Q: What does r2SCAN-D4//ωB97X-D3(BJ) give for the Cl-loss channel forming NO⁻ in DEA to gaseous ClNO (remark: not checked against measurements)?
A: The reaction threshold energy from thermochemistry at 0 K is 1.61 eV.

Q: What does B2GP-PLYP-D3(BJ)//ωB97X-D3(BJ) give for the gas-phase dissociative electron attachment e⁻ + In(NMe2) → In⁻ + NMe2 (remark: not checked against measurements; an atom's spin-orbit lowering may be too small)?
A: The reaction threshold energy from thermochemistry at 0 K is 2.33 eV.